{"compound": "CaLi₂O₂", "space_group": "P-3m1", "method": "an estimate of Eu²⁺'s light (r2SCAN+U ΔSCF and a learned potential's force constants)", "predicted Stokes shift ΔS for Eu²⁺ [eV]": 0.25, "estimated Eu²⁺ emission bandwidth at 300 K [meV]": 217}
{"compound": "Al₆C₃N₂", "space_group": "C2/m", "method": "DFT-r2SCAN", "magnetization M [Bohr magnetons per atom]": 0.00}
{"compound": "KLiMgTe2", "space_group": "P2/m", "method": "DFT-HSE06", "computed Eg [eV]": 3.07}
{"compound": "Ca₁₆O₃₂Si₇Ti(010) surface", "space_group": "P1", "method": "DFT-r2SCAN", "surface energy γ [J/m²]": 0.98}
{"compound": "Fe3Co4Ge2", "space_group": "P-3m1", "method": "DFT-r2SCAN", "elongation of the equilibrium crystal habit": 1, "Wulff shape flatness": 1, "Wulff-averaged surface energy [J/m²]": 2.024, "formation energy of a 5 nm nanoparticle [eV atom⁻¹]": 0.029, "Wulff shape sphericity Ψ": 0.93}
{"compound": "Ir₁₆NiSi₁₅", "space_group": "Cm", "method": "DFT-r2SCAN", "computed Eg [eV]": 0.00}
{"compound": "Ba₃FeO₉Ta₂", "space_group": "P-3m1", "method": "r2SCAN (on a learned potential's structures, which DFT didn't relax again where its forces were small, with any size correction from that potential's own relaxations)", "activation energy for oxygen migration by the vacancy mechanism along the most favourable path [eV]": 0.93}
{"compound": "Li16Mn7MoTe8O48", "space_group": "R3", "method": "DFT-HSE06", "computed Eg [eV]": 0.14}